{"compound": "w-aluminium nitride", "system": "(Ge_Al + Vac_N) complex, charge -3, spin 1/2, about Cs symmetry, nucleus: N with 4 Al at 1.80 to 2.14 Å, 3.0 Å from the atom with the most spin", "method": "PBEsol on HSE06 geometries", "isotropic part of the nitrogen-14 hyperfine tensor [MHz]": 3.78, "dipolar hyperfine coupling T of ¹⁴N (A∥ = A_iso + 2T) [MHz]": 1.03, "¹⁴N NQCC [MHz]": -0.44, "N↑ − N↓ in the atom's Voronoi cell [electrons]": 0.021}